Calculated properties

[r2SCAN+rVV10] K₄Np₃PuSe₈ (R3̄m): electrons per atom (filled shells, Pu 5f) = 5.3, band centre from the valence band top (filled shells, Pu 5f) = -1.04 eV, electrons per atom (filled shells, Se 4p) = 4.7, band centre from the valence band top (filled shells, Se 4p) = -2.90 eV
[r2SCAN+U+rVV10] CsKMoBr6 (P312): electron mass (in the ab plane) = 4.8 m_e, electron mass (along c) = 21 m_e
[r²SCAN] Fe₄CoSi (P4/mmm): interband ε2 (0.5 eV) = 55, interband ε2 (0.75 eV) = 44, interband ε2 (1 eV) = 39, interband ε2 (1.25 eV) = 38, interband ε2 (1.5 eV) = 34, interband ε2 (2 eV) = 29
[r2SCAN+rVV10] Sr2ScAg3Sb4 (P-4m2): colour CIELAB (L*) = 68, colour CIELAB (a*) = 1, colour CIELAB (b*) = -5, colour CIELAB (C*) = 6
[r2SCAN+rVV10] CsRbPdCl₄ (Pmmm): energy above hull = 9 meV/atom, cohesive energy = 3.29 eV/atom, density = 3.29 g/cm³
[r²SCAN] La₄YMg₂ (R3̄m): mean Bader charge (La) = 0.23 e, mean Bader charge (Y) = 0.86 e, mean Bader charge (Mg) = -0.89 e
[r2SCAN+rVV10] Ba₈Au₃Zn (R3̄m) (remark: metallic, and in good metals electrons carry most of the heat): bulk over shear modulus = 2.23, longitudinal sound speed = 1.92 km/s, transverse sound speed = 1.02 km/s, mean sound speed = 1.14 km/s, Debye temperature = 93 K, minimum lattice thermal conductivity = 0.17 W/(m K)
[r²SCAN] V₂Mo₃ (R3̄m): resistivity times mean free path along worst axis = 10.9 ×10⁻¹⁶ Ω m²